Calculated properties

Formula; Space group; Case; Method; Remark; Result; experiment
ordered Hf0.5Zr0.5O2; Pmmn; [010]–[100] shear strain: +1.5%; DFT-PBEsol; -; "mean distance to the nearest neighbour 2.067 Å; shortest distance from Hf to its first shell of neighbours 2.064 Å; longest distance from Hf to its first shell of neighbours 2.065 Å"; -
YCu3Sb2; P-3m1; -; DFT-PBEsol; without LO-TO splitting; highest zone-center phonon frequency 191 cm-1; -
Ni2CoGa; F-43m; -; PBEsol+SOC; -; "density of states within about 0.2 eV of the Fermi level 1.456 states/eV per atom; largest spin moment on one atom 1.175 μB; largest orbital moment on one atom, in size 0.070 μB"; -
W3NbC2N2; Pmm2; -; DFT-PBEsol; -; formation energy -0.5 eV/atom; -
Sc3BrCl2I6; Cm; -; r2SCAN+D3(BJ); -; "density 3.440 g/cm³; mean distance to the nearest neighbour 2.526 Å; lattice constant a 13.82 Å; lattice constant b 13.22 Å; lattice constant c 6.114 Å; β of the conventional cell 115.2 °"; -
Cs2SeSO5; P1; -; WC; doubtful: it includes the strain energy of another functional's geometry; energy of mixing from Cs2Se2O5 and Cs2S2O5 in the P1 structure 0.010 meV/atom; -
InSbSeTe2; C2/m; +2% uniaxial strain along [010]; rVV10; -; "lattice constant a 19.79 Å; lattice constant b 4.348 Å; lattice constant c 7.414 Å; density 5.986 g/cm³; mean distance to the nearest neighbour 2.905 Å; shortest distance from Se to its first shell of neighbours 2.843 Å"; -
Rb2MgCl2Br2; I4/mmm; -; DFT-PBEsol; -; formation energy -1.9 eV/atom; -
PbO2; I4/m; -1.5% uniaxial strain along [110]; hybrid DFT (HSE06); -; "lattice constant c 3.354 Å; density 7.652 g/cm³; mean distance to the nearest neighbour 2.150 Å; shortest distance from Pb to its first shell of neighbours 2.141 Å; longest distance from Pb to its first shell of neighbours 2.206 Å; mean transverse strain 0.474 %"; unstrained PbO2 (plattnerite, P42/mnm): density 9.64 g/cm³
Al2Ni3As; R-3m; -; optB88-vdW; -; formation energy -0.3 eV/atom; -
CoPtF6; R-3; pressurized to 3 GPa; HISS; -; net magnetic moment 0.4 μB/atom; -
chalcopyrite magnesium silicon arsenide; -; pressurized to 2 GPa; PBEsol+D3(BJ)-ATM; doubtful; "mean electronic relative permittivity 10.08; long-wavelength refractive index (mean over directions) 3.174"; -